Simulation summary

According to r2SCAN, cubic Al₃Sc (space group Pm3̄m) (L12 structure, in shear on (111) along [-1-12], other stresses relaxed) (remark: this method missed its lab check; in r2SCAN an instability sets in before the peak) has an ideal shear strength (ISS) taken as the first peak in true stress of 12.8 GPa and a normalized ideal shear strength τ_max/G of 0.152.

At the r2SCAN level, hexagonal TaN (space group P6̄2m) (ε-phase structure, in shear on (01-10) along [2-1-10], other stresses relaxed) (remark: this method missed its lab check) shows an ideal shear strength (ISS) taken as the first peak in true stress of 36.2 GPa and a normalized ideal shear strength τ_max/G of 0.210.

According to RPBE, cubic ScN (space group Fm3̄m) (in shear on (111) along [11-2], other stresses relaxed) (remark: the same calculation in r2SCAN missed its lab check; in r2SCAN an instability sets in before the peak) has an ideal shear strength (ISS) taken as the first peak in true stress of 35.4 GPa.

At the RPBE level, orthorhombic IrSi (space group Pnma) (MnP-type structure, axes b < a < c, in shear on (101) along [010], other stresses relaxed) (remark: the same calculation in r2SCAN missed its lab check; in r2SCAN an instability sets in before the peak) shows an ideal shear strength (ISS) taken as the first peak in true stress of 10.4 GPa.

According to PBEsol, CdSe (space group F-43m) (in shear on (111) along [11-2], other stresses relaxed) (remark: the same calculation in r2SCAN missed its lab check; another distortion may set in much earlier) has an ideal shear strength (ISS) taken as the first peak in true stress of 1.96 GPa.

At the optB88-vdW level, Sb2Te3 (space group R-3m) (tetradymite structure, in shear on (0001) along [1-100], other stresses relaxed) (remark: the same calculation in r2SCAN+rVV10 missed its lab check) shows an ideal shear strength (ISS) taken as the first peak in true stress of 0.55 GPa.

At the RPBE level, MoP (space group P-6m2) (WC-type structure, in shear on (0001) along [2-1-10], other stresses relaxed) (remark: the same calculation in r2SCAN missed its lab check; in r2SCAN an instability sets in before the peak) shows an ideal shear strength (ISS) taken as the first peak in true stress of 25.2 GPa.

At the PBEsol level, cubic AlP (space group F4̄3m) (in shear on (111) along [1-10], other stresses relaxed) (remark: the same calculation in r2SCAN missed its lab check) shows an ideal shear strength (ISS) taken as the first peak in true stress of 6.55 GPa.

At the RPBE level, orthorhombic Rh₂Si (space group Pnma) (Co2Si-type structure, axes b < a < c, in shear on (101) along [010], other stresses relaxed) (remark: the same calculation in r2SCAN missed its lab check) shows an ideal shear strength (ISS) taken as the first peak in true stress of 9.43 GPa.

At the r2SCAN level, cubic PtAl₂ (space group Fm3̄m) (fluorite-type structure, in shear on (111) along [1-10], other stresses relaxed) (remark: this method missed its lab check; in r2SCAN an instability sets in before the peak) shows an ideal shear strength (ISS) taken as the first peak in true stress of 3.23 GPa and a normalized ideal shear strength τ_max/G of 0.081.

According to PBEsol, RuSi (space group Pm-3m) (in shear on (110) along [001], other stresses relaxed) (remark: the same calculation in r2SCAN missed its lab check; in r2SCAN an instability sets in before the peak) has an ideal shear strength (ISS) taken as the first peak in true stress of 17.2 GPa.

According to PBEsol, cubic NbN (space group Fm3̄m) (under a constant hydrostatic pressure of 4 GPa, in shear on (110) along [1-10], other stresses relaxed, stress and strain counted from the hydrostatic state) (remark: not checked against measurements; in r2SCAN the structure is unstable, or nearly so, even before it's strained; earlier instabilities weren't tested) has an ideal shear strength (ISS) taken as the first peak in true stress of 29.9 GPa and an engineering shear strain at peak shear stress of 17.5 %.